Task: estimate the r2SCAN+rVV10 result for C₅H₅ClCuN₂O₃ (C2/c, No. 15).
Answer: bulk elastic modulus 24 GPa